{"formula": "CH3C(CH2)CH2 adsorbed on Cu(111)", "xc": "rev-vdW-DF2", "shortest C–Cu bond length between adsorbate and surface [Å]": 2.11, "r_max(C–C), adsorbate-internal bonds [Å]": 1.51}